At the DFT (r2SCAN) level, the (101) surface of TiNiGe2 [P4/nmm] (10.1 Å film) shows a ⟨d<sub>NN</sub>⟩ of 2.462 angstrom, a distance between the top and bottom atomic planes of the slab of 9.709 angstrom and a minimum interatomic distance of 2.239 angstrom. According to DFT (LDA), cobalt incorporated on the aluminum sublattice (CoAl) in AlN [F-43m] (12.5% Co) has a total spin moment per cell of 3.968 μ_B and a maximum atom-resolved spin moment of 2.511 μ_B. At the vdW-DF level, Ba<sub>6</sub>Sn<sub>3</sub>AlIn<sub>2</sub> [Cm] (remark: doubtful: it includes the strain energy of another functional's geometry) shows an energy of mixing ΔE<sub>mix</sub> (reference states: Ba<sub>2</sub>SnAl and Ba<sub>2</sub>SnIn, both in space group R3m) of 0.606 meV per atom. According to DFT (LDA), the RbCuO<sub>2</sub> (100) surface [Cmcm] (7.3 Å film) has an ionization potential (IP) of 3.90 eV. According to AM05, NiAu4 [I4/m] has a D(E) averaged from about 0.2 eV below to about 0.2 eV above E<sub>F</sub> of 0.519 states/eV per atom. At the DFT (PBEsol) level, the La<sub>3</sub>Rh<sub>2</sub>PtSn<sub>3</sub> (10-10) surface [P-62m] (12.9 Å film) shows a WF of 2.77 eV. According to WC, the AgNi<sub>2</sub>GaF<sub>8</sub> (100) surface [Cmmm] (10.0 Å film) has an electron affinity of 6.00 eV. According to DFT (r2SCAN), MgZrAuIn [F-43m] has an atomic volume of 20.2 Å^3/atom. At the optB88-vdW level, hafnium incorporated on the bismuth sublattice (HfBi) in BiIn<sub>3</sub>Se<sub>6</sub> [P2<sub>1</sub>/m] (1 in 4) (remark: doubtful: it includes the strain energy of another functional's geometry) shows a substitution energy of -2.30 eV. At the HSE03 level, Mn<sub>2</sub>Pd<sub>6</sub>Ag [C2/m] (remark: not the ground state) shows a calculated band gap of 0.00 eV. At the hybrid DFT (HSE06) level, NbCrTe5 [P21/m] (remark: doubtful: it includes the strain energy of another functional's geometry) shows a ΔH<sub>f</sub> of -0.44 eV atom⁻¹. At the HSE12s level, neutral antisite antimony on the arsenic sublattice (SbAs) (site 1 of 4) in In<sub>4</sub>Al<sub>3</sub>As<sub>4</sub>Sb<sub>3</sub> [Imm2] (28-atom cell) shows a calculated max. energy gap near E<sub>F</sub> of 0.852 eV and a calculated E<sub>LUMO</sub> − E<sub>HOMO</sub> of 0.852 eV. According to hybrid DFT (HSE06), a neutral missing selenium atom (VSe) (site 4 of 4) in ZnIn<sub>3</sub>AsSe<sub>4</sub> [P1] (36-atom cell) has a calculated max. energy gap near E<sub>F</sub> of 1.923 eV and a calculated E<sub>LUMO</sub> − E<sub>HOMO</sub> of 1.923 eV. At the PBEsol+D3 level, chlorine incorporated on the sulfur sublattice (ClS) in ordered CdS<sub>0.25</sub>Se<sub>0.75</sub> [Pmm2] (1 in 4) (remark: doubtful: it includes the strain energy of another functional's geometry) shows a substitution energy of 0.71 eV. At the TM level, the NbRh<sub>2</sub>Al (110) surface [P4/mmm] (4.1 Å film) (remark: doubtful: it includes the strain energy of another functional's geometry) shows a surface energy γ of 2.77 J/m². According to hybrid DFT (HSE06), neutral antisite gallium on the rhodium sublattice (GaRh) in Ir<sub>2</sub>RhGa<sub>6</sub> [P-3m1] (36-atom cell, from the pure elements) (remark: doubtful: it includes the strain energy of another functional's geometry) has a formation energy E<sub>f</sub> of 1.69 eV. At the hybrid DFT (HSE06) level, the RaGaAs (11-20) surface [P3m1] (8.7 Å film) shows a surface energy γ of 0.38 J/m². At the DFT (PBEsol) level, the Ti<sub>4</sub>InSnC<sub>2</sub> (11-20) surface [P-6m2] (6.2 Å film) shows a surface energy γ of 2.37 J/m². At the hybrid DFT (HSE06) level, the TaCo<sub>4</sub>Al<sub>5</sub> (101) surface [P4/mmm] (11.1 Å film) shows a calculated band gap of 0.00 eV. According to DFT (r2SCAN), aluminum incorporated on the tin sublattice (AlSn) in CrRu<sub>2</sub>Sn [R-3m] (1 in 8) has a cell length a of 4.359 angstrom, a unit-cell parameter c of 10.66 angstrom, an average bond length at the dopant site (8 nearest neighbors) of 2.611 angstrom and a relative variation of the volume per atom of -1.308 %. According to vdW-DF3-opt1, the ordered Hf<sub>0.5</sub>Ti<sub>1.5</sub>Cu (110) surface [P4mm] (6.3 Å film) (remark: doubtful: it includes the strain energy of another functional's geometry) has a surface energy γ of 2.20 J/m². At the hybrid DFT (HSE06) level, the MgCdSSe (010) surface [Pm] (14.6 Å film) shows an ionization potential (IP) of 6.64 eV. According to SOGGA, gallium incorporated on the silicon sublattice (GaSi) (next to 6 Pt and 3 Zr) in Zr<sub>3</sub>Pt<sub>4</sub>Si<sub>4</sub> [C2/m] (1 in 12) (remark: doubtful: it includes the strain energy of another functional's geometry) has a substitution energy of 0.58 eV. At the DFT (LDA) level, SrCo<sub>2</sub>PAs [I4mm] (remark: doubtful: it includes the strain energy of another functional's geometry) shows a ΔH<sub>f</sub> of -0.84 eV atom⁻¹.